Simulation summary

ωB97M-V/SMD//B3LYP-D4 with 12 explicit outer waters gives [TaO(OH)$_{3}$(H$_{2}$O)$_{2}$](aq) + NO$_{3}$⁻(aq) + H⁺(aq) ⇌ [Ta(NO$_{3}$)(OH)$_{4}$(H$_{2}$O)](aq) + H$_{2}$O (ligand, in any protonation state: nitrate) (remark: not checked against measurements, and ωB97M-V/SMD's mean absolute error on binding constants is 1.8 log units) a base-10 logarithm of the equilibrium constant at 25 °C of 2.5 and a Δ$_{r}$G° at 25 °C of -14.1 kJ/mol.